Calculated properties

Calculations on C₁₈H₃₀N₄S₂ [P-1] with r2SCAN+rVV10 yield a 2p-projected electron count per C site in the occupied bands of 2.9, an occupied C 2p band center relative to the valence band maximum of -5.26 eV, a 1s-projected electron count per H site in the occupied bands of 0.6, an occupied H 1s band center relative to the valence band maximum of -5.35 eV, a 2p-projected electron count per N site in the occupied bands of 3.3 and an occupied N 2p band center relative to the valence band maximum of -4.69 eV.
Calculations on La₂Pt₃In₅ [Cmc2₁] with r2SCAN meta-GGA yield a 5s-projected electron count per In site in the occupied bands of 1.1, a centroid of the occupied In 5s PDOS (E_F = 0) of -5.67 eV, a 5p-projected electron count per In site in the occupied bands of 2.0 and a centroid of the occupied In 5p PDOS (E_F = 0) of -2.95 eV.